First-principles data

β-Si3N4(0001) with 6.0 Si-H and 6.0 NH per nm², recoil ejection of NH from the surface, 11.21 eV center-of-mass recoil of NH along the outward normal, with its N atom 1.22 Å below the highest atom and 2 N-Si bonds to the substrate, cell area 1.50 nm², T = 0 K, one trajectory
functional: r2SCAN molecular dynamics
kinetic energy of the NH centre-of-mass motion normal to the surface after 80.44 fs: 0.20 eV
kinetic energy of the NH centre-of-mass motion normal to the surface after 106.24 fs: 0.32 eV